1. film of YPO4 (110) on Si (111), lattice match 2: r2SCAN+rVV10 with HSE06 band edges valence band lineup (YPO4 measured from Si) -5.23 eV, conduction band lineup (YPO4 measured from Si) 1.52 eV
2. film of tetragonal GeO2 (110) on AlAs (110): r2SCAN+rVV10 with HSE06 band edges valence band lineup (GeO2 measured from AlAs) -2.06 eV, conduction band lineup (GeO2 measured from AlAs) -0.287 eV
3. film of Tl2PtCl6 (100) on Ag2SiS3 (001): r2SCAN+rVV10 with HSE06 band edges valence band lineup (Tl2PtCl6 measured from Ag2SiS3) -1.19 eV, conduction band lineup (Tl2PtCl6 measured from Ag2SiS3) -1.14 eV
4. P63mc AlN(11-20) on R-3c Cr2O3(01-12): r2SCAN+rVV10 with HSE06 band edges valence band lineup (AlN measured from Cr2O3) 0.0195 eV, conduction band lineup (AlN measured from Cr2O3) 1.12 eV
5. film of BaZnF4 (110) on trigonal Si3N4 (10-10): r2SCAN+rVV10 with HSE06 band edges valence band lineup (BaZnF4 measured from Si3N4) -3.72 eV, conduction band lineup (BaZnF4 measured from Si3N4) -2.70 eV
6. film of RbLaO2 (10-11) on rhombohedral InSe (0001): r2SCAN+rVV10 with HSE06 band edges valence band lineup (RbLaO2 measured from InSe) 0.371 eV, conduction band lineup (RbLaO2 measured from InSe) 3.99 eV
7. film of monoclinic HfZrO4 (001) [ferroelectric hafnia (100)] on OsAl2 (001): r2SCAN+rVV10 with HSE06 band edges valence band lineup (HfZrO4 measured from OsAl2) -3.29 eV, conduction band lineup (HfZrO4 measured from OsAl2) 1.40 eV
8. film of Sm2O2Te (101) on Si (100), lattice match 3: r2SCAN+rVV10 with HSE06 band edges (remark: 4f levels left out) valence band lineup (Sm2O2Te measured from Si) -0.445 eV, conduction band lineup (Sm2O2Te measured from Si) 0.465 eV
9. film of BaMg2Bi2 (10-11) on SnSe (100) (Pnma): r2SCAN+rVV10 with HSE06 band edges valence band lineup (BaMg2Bi2 measured from SnSe) 1.15 eV, conduction band lineup (BaMg2Bi2 measured from SnSe) 0.741 eV
10. film of Si3Ge (112) [diamond structure (110)] on SrBi2O4 (100): r2SCAN+rVV10 with HSE06 band edges valence band lineup (Si3Ge measured from SrBi2O4) 2.31 eV, conduction band lineup (Si3Ge measured from SrBi2O4) -0.400 eV
11. film of PbO (100) on Rb2S (111): r2SCAN+rVV10 with HSE06 band edges valence band lineup (PbO measured from Rb2S) -1.35 eV, conduction band lineup (PbO measured from Rb2S) -1.41 eV
12. film of ScF3 (110) on SnO2 (100): r2SCAN+rVV10 with HSE06 band edges valence band lineup (ScF3 measured from SnO2) -2.35 eV, conduction band lineup (ScF3 measured from SnO2) 3.59 eV
13. Pnnm InS(010) on P-4m2 AlInP2(100) [zincblende (110)]: r2SCAN+rVV10 with HSE06 band edges valence band lineup (InS measured from AlInP2) 0.00549 eV, conduction band lineup (InS measured from AlInP2) -0.294 eV
14. P-4m2 Si3Ge(112) [diamond structure (110)] on R-3m Sb2Te3(0001): r2SCAN+rVV10 with HSE06 band edges valence band lineup (Si3Ge measured from Sb2Te3) -0.0881 eV, conduction band lineup (Si3Ge measured from Sb2Te3) 0.525 eV
15. film of Y2SiO5 (10-1) on hexagonal CdS (10-10): r2SCAN+rVV10 with HSE06 band edges valence band lineup (Y2SiO5 measured from CdS) -1.81 eV, conduction band lineup (Y2SiO5 measured from CdS) 2.56 eV
16. film of Bi2Se3 (0001) on ε-GaSe (0001): r2SCAN+rVV10 with HSE06 band edges valence band lineup (Bi2Se3 measured from GaSe) -0.301 eV, conduction band lineup (Bi2Se3 measured from GaSe) -1.86 eV